{"formula": "tetragonal KMg4SbBi2", "sg": "P4/mmm", "case": "[001] axis strained by +2.4%, remaining dimensions unchanged", "xc": "r2SCAN", "lowest optical phonon at the zone centre (negative if imaginary) [cm⁻¹]": 41.72}
{"formula": "trigonal intermetallic BaInBi", "sg": "P3m1", "xc": "PBEsol", "bulk modulus [GPa]": 31}
{"formula": "tetragonal strontium calcium oxide (SrCaO2)", "sg": "I41/amd", "xc": "r2SCAN", "formation energy [eV per atom]": -3.10}
{"formula": "thortveitite (Sc2Si2O7)", "case": "(100)-plane biaxial strain: +3%", "xc": "LDA", "theoretical band gap [eV]": 4.18}
{"formula": "orthorhombic intermetallic LaAu", "sg": "Cmcm", "case": "lattice fixed to that of LaNi", "xc": "PBEsol", "theoretical band gap [eV]": 0.00}
{"formula": "ilmenite-type CaSnO3", "xc": "CAM-B3LYP", "remark": "without LO-TO splitting", "highest zone-center phonon [cm⁻¹]": 644}
{"formula": "GaSb3SeTe5", "sg": "Pm", "xc": "r2SCAN+rVV10", "lattice constant a [Å]": 7.286, "lattice constant b [Å]": 4.141, "lattice constant c [Å]": 10.43, "density [g/cm³]": 6.200, "mean distance to the nearest neighbour [Å]": 2.853, "β of the conventional cell [°]": 101.2}
{"formula": "LiBSnO4", "sg": "I-4", "xc": "optPBE-vdW", "remark": "doubtful", "hole mass (harmonic mean over directions) [m_e]": 2.801}
{"formula": "tetragonal intermetallic Rh2Ni3", "sg": "I4/mmm", "xc": "PBEsol", "lowest optical phonon at the zone centre (negative if imaginary) [cm⁻¹]": 111.4}
{"formula": "trigonal WZr3Se4Te4", "sg": "P3m1", "xc": "r2SCAN+rVV10", "volume [Å³ per atom]": 26.8}
{"formula": "tetragonal intermetallic Rh2PdZn3", "sg": "P4/mmm", "case": "(100)-plane biaxial strain: -0.5%", "xc": "r2SCAN", "lowest optical phonon at the zone centre (negative if imaginary) [cm⁻¹]": 105.1}
{"formula": "orthorhombic CsTlGeCl5Br", "sg": "Imm2", "xc": "rev-vdW-DF2", "bulk modulus [GPa]": 16}
{"formula": "Sc2PdGa3", "sg": "P3m1", "xc": "r2SCAN", "formation energy [eV per atom]": -0.77}
{"formula": "trigonal VMn3Ge2C2", "sg": "P3m1", "xc": "optPBE-vdW", "magnetic moment [μB per atom]": 0.69}
{"formula": "MgZnCd2TeSe3", "sg": "Cm", "xc": "PBEsol+D3(BJ)", "remark": "doubtful: it includes the strain energy of another functional's geometry", "formation energy [eV per atom]": -0.56}
{"formula": "Ta2Nb3VC3", "sg": "P3m1", "xc": "PET-OMAD-S (machine-learned potential)", "shear modulus (Hill average) [GPa]": 78.65, "Young's modulus (Hill average) [GPa]": 209.3, "elastic constant C11 [GPa]": 382.2, "elastic constant C12 [GPa]": 108.8, "elastic constant C13 [GPa]": 125.3, "elastic constant C33 [GPa]": 371.7}